When N-site C (next to 2 Al, 1 Ga and 1 In) in ordered In0.2Ga0.2Al0.6N (Cm, monoclinic) (1 out of 15) is calculated with optPBE-vdW (remark: doubtful: it includes the strain energy of another functional's geometry), the ΔE_sub is 3.9 eV.

We ran SCAN on La2Pt2In (P4/mbm) (remark: doubtful: it includes the strain energy of another functional's geometry) and found that its formation enthalpy is -1.2 eV per atom.

We ran BEEF-vdW on the cadmium zinc oxide CdZn2O3 (Cc, monoclinic) and found that its calculated smallest direct gap is 0.371 eV.

When the In2BSb3 (100) surface (I-4m2, tetragonal) (film thickness 4.2 Å) is calculated with PBEsol, the surface energy σ is 0.4 J m-2.